Compound  Symmetry  Case  Functional  Remark  Result
AlCuSTe  I2_12_12_1  point defect Ge_Al, 1 of 8 replaced  PBEsol  -  calculated HOMO-LUMO gap 0.000 eV
Ge2Si  C222_1  neutral point defect Ge_i, 24-atom simulation cell  r2SCAN  -  calculated HOMO-LUMO gap 0.000 eV
Ba2Zn2O2SeTe  P3m1  I substituting for Se, 1 in 4  HSE06  -  calculated HOMO-LUMO gap 0.000 eV
As5Ga3In4P2  Cm  -  BEEF-vdW  -  calculated HOMO-LUMO gap 0.000 eV
CdPb2Te3  P-3m1  neutral point defect V_Te (next to 3 Cd and 3 Pb), 24-atom simulation cell  LDA  -  calculated HOMO-LUMO gap 0.000 eV; calculated widest gap in the density of states around E_F 0.306 eV
Mo2RuTe4  P1  neutral point defect V_Ru (site 2 of 2), 28-atom simulation cell  PBEsol  -  calculated HOMO-LUMO gap 0.000 eV
NaPZn  P6_3/mmc  point defect Ga_Zn, 1 of 8 replaced  DD-RSH-CAM  -  calculated HOMO-LUMO gap 0.000 eV
ordered Sc0.5In0.25Al0.25N  P4mm  point defect Pb_Sc (site 2 of 2), 1 of 8 replaced  r²SCAN+rVV10  doubtful: the moment doesn't fit the electron count, so bands are partly filled on this k-mesh  calculated HOMO-LUMO gap 0.000 eV